Formula  System  Functional  Remark  Result
In_Hf defect near the interface between amorphous HfO2 and the amorphous In2O3 beneath it  a-HfO2, 5.4 Å from interface 1, 7-fold O-coordinated site, E_F = VBM of a-In2O3, μ referenced to tetragonal In and hcp Hf  hybrid DFT (HSE06)  one site in one model; a hybrid's energy for a metal is a doubtful reference; not checked against measurements  defect formation energy E_f for q = 0 8.09 eV; defect formation energy E_f for q = -1 8.82 eV
BHOC(CH3)(CHC(CH3)(O)) adsorbed on Ir(100)  -  RPBE//rev-vdW-DF2  the same calculation in rev-vdW-DF2 missed its lab check  reaction energy of formation from gaseous BH3, H2O, CH4 and H2 4.28 eV
amorphous gallium zinc oxide (5:1 Ga:Zn) with one O replaced by N  mean over 7 sites with 3 Ga around the defect's anion, Fermi level at the conduction band minimum, against ½N2 and ½O2  hybrid DFT (HSE06)  a learned potential made the glass; not checked against measurements, and a related check on crystals missed  E^f (q = -1) 3.13 eV
CH3N(CH3)CH2CH on Al-terminated NiAl(100)  -  r²SCAN+rVV10//rev-vdW-DF2  the same calculation in rev-vdW-DF2 missed its lab check  E_f [CH4(g)/NH3(g)/H2(g) reference] 2.44 eV
SiH2CH3 adsorbate on Si-terminated Mo3Si(110) bearing 7.4 Br atoms nm⁻²  periodic surface cell of 1.35 square nanometres  rev-vdW-DF2  this method missed its lab check on clean surfaces  E_f [CH4(g)/SiH4(g)/H2(g) reference] 0.45 eV; adsorption energy difference from the bare surface (positive if weaker) 1.52 eV
CH2/CH3-covered tetragonal MoSi2(112) (Si-terminated, 6.5 CH3/nm²)  periodic surface cell of 1.24 square nanometres  r²SCAN+rVV10//rev-vdW-DF2  the same calculation in rev-vdW-DF2 missed its lab check on clean surfaces; the surface itself rearranges; the layer has a lower arrangement that the search missed; may include a further rebuilding of the surface  formation energy referenced to gas-phase CH4 and H2 0.87 eV; adsorption energy difference from the bare surface (positive if weaker) 0.28 eV
near-interface Ga vacancy, Al2SiO5 on (0001) GaN  GaN/Al2SiO5, Ga-polar (0001) GaN at interface 1, 6.1 Å into GaN, 4×N coordination, E_F at VBM of GaN, against α-Ga  DFT (r2SCAN)  one site in one model; the defect moves or rebonds away from this site; not checked against measurements  defect formation energy E_f for q = +2 6.72 eV
Al(C2H5)Cp adsorbed on Al-terminated Ni2Al3(10-11)  -  rev-vdW-DF2  this method missed its lab check; an adsorbate's ring lies on the surface, and has nearly left its metal  formation energy w.r.t. Al(s) + CH4(g) + H2(g) 5.61 eV
cyclo-C(CH2CH3)CH2CH2CHCH adsorption structure on Rh(100)  -  RPBE//rev-vdW-DF2  the same calculation in rev-vdW-DF2 missed its lab check  formation energy referenced to gas-phase CH4 and H2 7.07 eV
interstitial hydrogen near the interface between Al2O3 and Si(001)  0.8 Å into the Si from interface 1, the upper (001) face of Si against Al2O3, bonded to 1 O at charge +1, bonded to 1 Si at charge -1, Fermi level at the VBM of Si, against H2 molecules  hybrid DFT (HSE06)  one site in one model; its depth differs with its charge; not checked against measurements  defect formation energy E_f for q = +1 -0.34 eV
Al(iPr-amd)I adsorbed on Al/Cu-terminated θ-CuAl2(101)  iPr-amd: N,N'-diisopropylacetamidinate  r²SCAN+rVV10//rev-vdW-DF2  the same calculation in rev-vdW-DF2 missed its lab check  formation energy E_f with respect to solid aluminum and gaseous CH4, NH3, HI and H2 3.76 eV
interstitial hydrogen close to the interface between Al2O3 and Al0.25Ga0.75N(0001)  4.6 Å into amorphous Al2O3 from interface 2 (N face, (000-1), of Al0.25Ga0.75N against Al2O3), bonded to 1 O at charge +1 and to 2 Al at charge -1, E_F at the Al0.25Ga0.75N VBM, vs. H2 molecules  hybrid DFT (HSE06)  one site in one model; not checked against measurements  defect formation energy E_f for q = 0 2.47 eV; defect formation energy E_f for q = -1 3.91 eV
interstitially incorporated O2 molecule in amorphous indium-gallium oxide (In:Ga molar ratio of 1:5)  void-adjacent site where it sits as triplet O2 in charge state 0, neither O bonded to a metal, E_F at the CBM, relative to O2 gas  DFT (r2SCAN)  a learned potential made the glass; not checked against measurements, and a related check on crystals missed; without dispersion; one site in one model  E^f (q = 0) 0.18 eV; E^f (q = -1) -0.77 eV; E^f (q = -2) -1.27 eV
F on O's site in amorphous Ga-Zn oxide (Ga:Zn = 1:2)  at an O site originally bonded to Zn at 1.95 Å, Zn at 1.97 Å, Zn at 2.00 Å, Zn at 2.02 Å, Fermi level at the conduction band minimum, against ½F2 and ½O2  DD-PBE0  a learned potential made the glass; not checked against measurements; one site in one model; includes a lasting rearrangement of the glass  E^f (q = +1) -0.80 eV
CCHC(CC)CC on the Al/Ru-terminated (110) surface of RuAl  -  r²SCAN+rVV10//rev-vdW-DF2  the same calculation in rev-vdW-DF2 missed its lab check; the slab's lower magnetic state isn't used  formation energy referenced to gas-phase CH4 and H2 10.73 eV
Ni(CO) adsorbed on Si-terminated NiSi2(111) precovered with 10.4 Si per nm²  1.15 nm² cell  RPBE//rev-vdW-DF2  the same calculation in rev-vdW-DF2 missed its lab check on clean surfaces  reaction energy to form it from solid nickel and gaseous CH4, H2O and H2 1.55 eV; adsorption energy difference from the bare surface (positive if weaker) 0.48 eV